According to DFT (r2SCAN), Al₂GaPt₂NiHf₃ [Amm2, orthorhombic] has a shear elastic modulus of 85.5 GPa, a Young's modulus of 220 GPa, a Poisson ratio of 0.29, a density ρ of 12.2 g/cc, a B of 171 GPa and a universal anisotropy factor AU of 0.44.
At the r2SCAN+U level, K2Co3V2O8(OH)2 [C2/m] shows a shear elastic modulus of 31.8 GPa, a Young's modulus of 82.9 GPa, a Poisson ratio of 0.30, a density ρ of 3.76 g/cc, a B of 66.5 GPa and a universal anisotropy factor AU of 0.72.
According to DFT (r2SCAN), Cr₂BiTlO₈ [P3̄, trigonal] has a shear elastic modulus of 11.7 GPa, a Young's modulus of 27.7 GPa, a Poisson ratio of 0.19, a density ρ of 5.23 g/cc, a B of 13.7 GPa and a universal anisotropy factor AU of 1.4.
At the DFT (r2SCAN) level, GaZnCu₂Ca [Imm2, orthorhombic] shows a shear elastic modulus of 16.3 GPa, a Young's modulus of 45.7 GPa, a Poisson ratio of 0.40, a density ρ of 5.74 g/cc, a B of 74.9 GPa and a universal anisotropy factor AU of 3.5.
At the DFT (r2SCAN) level, RhPSe [P2₁3, cubic] shows a shear elastic modulus of 104 GPa, a Young's modulus of 257 GPa, a Poisson ratio of 0.23, a density ρ of 7.15 g/cc, a B of 159 GPa and a universal anisotropy factor AU of 0.30. Experiment gives RhPSe (P213) a density of 7.26 g/cm³ (pyrite type, 298 K, ordered, X-ray density).
According to r2SCAN+rVV10, MgBeTe2 [P-4m2] has a shear elastic modulus of 21.6 GPa, a Young's modulus of 56.4 GPa, a Poisson ratio of 0.30, a density ρ of 4.34 g/cc, a B of 47.7 GPa and a universal anisotropy factor AU of 0.54.
At the r2SCAN+U level, FeMn₂O₅ [Cmcm, orthorhombic] shows a shear elastic modulus of 68.2 GPa, a Young's modulus of 180 GPa, a Poisson ratio of 0.32, a density ρ of 4.63 g/cc, a B of 166 GPa and a universal anisotropy factor AU of 0.62.
At the DFT (r2SCAN) level, AlCoZr [Pnma, orthorhombic] shows a shear elastic modulus of 40.4 GPa, a Young's modulus of 111 GPa, a Poisson ratio of 0.38, a density ρ of 6.29 g/cc, a B of 148 GPa and a universal anisotropy factor AU of 3.7.
According to DFT (r2SCAN), MnPt3Cu [Cmcm] has a shear elastic modulus of 79.6 GPa, a Young's modulus of 212 GPa, a Poisson ratio of 0.33, a density ρ of 16.4 g/cc, a B of 207 GPa and a universal anisotropy factor AU of 0.71.
According to DFT (r2SCAN), Cu₃Pt₄ [R3, rhombohedral] has a shear elastic modulus of 63.2 GPa, a Young's modulus of 173 GPa, a Poisson ratio of 0.37, a density ρ of 16.6 g/cc, a B of 222 GPa and a universal anisotropy factor AU of 0.89.
At the DFT (r2SCAN) level, Pt₂Y₃Si₄ [C2/m, monoclinic] shows a shear elastic modulus of 60.1 GPa, a Young's modulus of 154 GPa, a Poisson ratio of 0.28, a density ρ of 7.20 g/cc, a B of 111 GPa and a universal anisotropy factor AU of 0.36.
According to DFT (r2SCAN), Nb₂InS₄ [Imm2, orthorhombic] has a shear elastic modulus of 28.0 GPa, a Young's modulus of 70.6 GPa, a Poisson ratio of 0.26, a density ρ of 4.58 g/cc, a B of 43.9 GPa and a universal anisotropy factor AU of 4.1.